Computed values

| Crystal | Symmetry | Method | Cell length a [Å] | b [Å] | Unit-cell edge length c [Å] |
|---|---|---|---|---|---|
| ordered Ga0.5Al0.5P | C2/m | r²SCAN | 13.09 | 3.852 | 6.672 |